{"formula": "CaBi2ZrO6", "sg": "R-3", "xc": "SCAN+rVV10", "computed Eg^dir [eV]": 2.833}
{"formula": "cubic calcium metasilicate perovskite", "case": "(110) in-plane biaxial strain of +4.5%, no out-of-plane cell relaxation", "xc": "B1WC", "computed Eg^dir [eV]": 5.196, "strain energy per atom [meV/atom]": 62.11, "mean in-plane normal stress in the tension-positive convention [GPa]": 22.59}
{"formula": "Ba2GeTe4", "sg": "P21/m", "xc": "HSE06", "computed Eg^dir [eV]": 1.276}
{"formula": "LaLuS3", "sg": "Cmcm", "xc": "mTASK", "computed Eg^dir [eV]": 2.480}
{"formula": "Ba2SiGeO6", "sg": "Fm-3m", "xc": "HSE06", "computed Eg^dir [eV]": 1.813}
{"formula": "Pb3Sn2SeTe4", "sg": "R-3m", "xc": "GW (G₀W₀@r2SCAN)", "computed Eg^dir [eV]": 0.645}
{"formula": "Hf2TiS6", "sg": "P-3m1", "case": "+1% biaxial strain in the (0001) plane", "xc": "DD-RSH-CAM", "computed Eg^dir [eV]": 1.754}
{"formula": "ZnWO4", "sg": "P2/c", "case": "+1.2% uniaxial strain along [001]", "xc": "HSE06", "computed Eg^dir [eV]": 4.428}
{"formula": "YScOSe2", "sg": "P4/nmm", "xc": "HSE06", "computed Eg^dir [eV]": 0.638}
{"formula": "Pb3GeS3Se", "sg": "Pmmm", "xc": "HSEsol", "remark": "doubtful: the gap is so narrow that the bands may be crossed or inverted", "computed Eg^dir [eV]": 0.124}
{"formula": "PdTeO3", "sg": "P2_1/m", "case": "biaxial ε∥ = -0.5%, (001) plane", "xc": "DD-r2SCANH", "computed Eg^dir [eV]": 2.605}
{"formula": "Si2CN4", "sg": "Aea2", "case": "+1.2% axial strain in the [100] direction", "xc": "r2SCAN+rVV10", "computed Eg^dir [eV]": 4.937}
{"formula": "Li3TaSe4", "sg": "P-43m", "xc": "rMGGAC", "computed Eg^dir [eV]": 3.575}
{"formula": "Ca2LaTaO6", "sg": "C2/m", "xc": "HSE06", "computed Eg^dir [eV]": 5.171}
{"formula": "Ge2BO3Br", "sg": "P321", "xc": "DSH", "computed Eg^dir [eV]": 4.836}
{"formula": "Hg2ZnSSe2", "sg": "P3m1", "xc": "HSE06", "computed Eg^dir [eV]": 0.309}
{"formula": "HfZrPtS6", "sg": "P3m1", "xc": "BEEF-vdW", "computed Eg^dir [eV]": 1.479}
{"formula": "SiC (silicon carbide)", "sg": "P4_2/mnm", "case": "biaxial ε∥ = -1.6%, (001) plane", "measured": "unstrained SiC (cubic, F-43m): smallest direct gap 6.0 eV (300 K)", "xc": "r2SCANh", "computed Eg^dir [eV]": 3.514}
{"formula": "ZnGaAlSe3Te", "sg": "P1", "xc": "HSE06", "computed Eg^dir [eV]": 2.572}
{"formula": "CsLaHgBr6", "sg": "P312", "case": "at 1 GPa", "xc": "HSE06", "computed Eg^dir [eV]": 3.252}
{"formula": "Ti2Pt2GeSi", "sg": "R3m", "case": "biaxial ε∥ = -3%, (0001) plane", "xc": "SCAN", "computed Eg^dir [eV]": 1.478}
{"formula": "InSeF", "sg": "P6_3mc", "xc": "DD-r2SCANH", "computed Eg^dir [eV]": 1.292}
{"formula": "RbLiCl2", "sg": "Cmcm", "xc": "HSE06", "computed Eg^dir [eV]": 6.517}
{"formula": "InAl2GaAs2Sb2", "sg": "Pm", "case": "biaxial ε∥ = -1.5%, (010) plane", "xc": "GW (G₀W₀@r2SCAN)", "computed Eg^dir [eV]": 0.842}